Simulation summary

Calculations on a two-dimensional (2D) nanosheet of Hf₆SSe₁₀Te with HSE06 hybrid DFT (remark: doubtful: it includes the strain energy of another functional's geometry) yield an energy of mixing from Hf3Se5Te and Hf3Se5S as such sheets of -1.662 meV/atom.